[WC] Ta4Mo5 (space group Fmmm): computed electronic band gap = 0.00 eV
[HISS] TaPd3 (space group Pmmn), (100) surface, 6.8 Å thin film (remark: doubtful: it includes the strain energy of another functional's geometry): γ_surf = 1.94 J/m^2
[HSE06] Ti3Ir2Si3 (space group Cmcm), V(Si) (q = 0) (next to 2 Ir and 7 Ti), supercell size: 48 atoms: DOS near EF (about ±0.4 eV) = 0.429 states/eV per atom
[HSE06] MnPdTe4 (space group C2/m), (010) surface, 6.0 Å thin film: workfunction = 4.85 eV
[HSE06] NaTl2CrCl6 (space group P-3m1), (10-10) surface, 6.0 Å thin film: ⟨dNN⟩ = 2.568 Å, distance between the top and bottom atomic planes of the slab = 3.791 Å, shortest nearest-neighbor distance = 2.346 Å
[HSE06] Nb3V2Tl (space group Cmmm): computed electronic band gap = 0.00 eV
[r2SCAN+D3(BJ)] ScIBr (space group P21/m): lattice constant a = 6.685 Å, unit cell dimension b = 3.897 Å, c = 6.887 Å, volumetric mass density = 4.661 g/cm3, ⟨dNN⟩ = 2.778 Å, mean separation ⟨d⟩ between scandium and its 6 closest neighbors = 2.827 Å
[BEEF-vdW] CaMg2P2O8 (space group P-3), (10-11) surface, 3.8 Å thin film: electron affinity = 3.25 eV
[HSEsol] TaRhCu4 (space group F-43m), Fe(Rh), on 1 of 4 sublattice sites: DOS near EF (about ±0.4 eV) = 0.330 states/eV per atom, spin polarization around the Fermi energy = -16.70 %, net magnetic moment of the simulation cell (spin only) = 1.356 μ_B, largest local magnetic moment (spin contribution) = 3.108 μ_B
[r2SCAN+D3(BJ)-ATM] TiIrO4 (space group Pmn21), neutral Ir vacancy, 48-atom cell (remark: doubtful: the average over energy may be far from the value at the Fermi level itself, and can even change the other way): DOS near EF (about ±0.4 eV) = 0.322 states/eV per atom
[LDA] stannite copper iron tin sulphide, (100) surface, 8.1 Å thin film (remark: not the ground state): workfunction = 5.28 eV
[PBEsol] Pb5SnS6 (space group C2/m), (010) surface, 6.2 Å film: γ_surf = 0.59 J/m^2
[HSE06] MoPt2Cu (space group P4/mmm), W(Mo), on 1 of 8 sublattice sites: DOS near EF (about ±0.4 eV) = 0.431 states/eV per atom
[r2SCAN+SOC] CaAg2Ga2 (space group I4/mmm), Sn(Ga), on 1 of 18 sublattice sites (remark: doubtful: it includes the strain energy of another functional's geometry): substitution energy = 0.08 eV
[r2SCAN] MgRuAs (space group P-62m): mean atomic volume = 15.6 Å³/atom
[r2SCAN] Ta5Te2, Sb(Ta) (next to 13 Ta and 1 Te) in a sheet, on 1 of 20 sublattice sites (remark: doubtful): workfunction = 4.08 eV
[HSE06] YTaN2 (space group P6_3/mmc), (11-20) surface, 6.3 Å thin film (remark: doubtful: it includes the strain energy of another functional's geometry): γ_surf = 2.34 J/m^2
[HSE12s] Zr2InAl (space group I-4m2), (100) surface, 6.2 Å film: workfunction = 3.76 eV
[rigid-ion Morse (force field)] Al2GeO5 (space group Cmcm) (remark: doubtful: it relaxed to a cell whose proportions differ from the given one's by over 8%): incompressibility = 207 GPa
[r2SCAN] LaPt2ZnSi (space group P4/nmm), neutral Pt-on-Si antisite, 30-atom cell, from the pure elements: defect formation energy = 0.67 eV
[r2SCAN] Ta2W2Ru (space group I4/mmm), V(Ru) (q = 0), relative to the pure elements, supercell of 25 atoms: defect formation energy = 2.36 eV
[PBEsol] Ir2RhAl8 (space group Immm), (001) surface, 11.4 Å thin film: workfunction = 4.67 eV
[r2SCAN+SOC] TiRuIrSn (space group I-4m2), Al(Sn), on 1 of 8 sublattice sites: DOS near EF (about ±0.4 eV) = 0.352 states/eV per atom
[PBEsol] B4PAs2Sb (space group R3m): transverse wave speed cT in a polycrystalline solid = 4.821 km s⁻¹, elastic Debye temperature θD = 653.6 K